{"formula": "Cr4Cd2O9F2", "sg": "C2/m", "xc": "r2SCAN", "magnetic moment [μB/atom]": 0.47}
{"formula": "Al2GaIn3N6", "sg": "P3m1", "case": "+0.5% biaxial strain in the (10-10) plane", "xc": "PBEsol", "computed band gap [eV]": 0.18}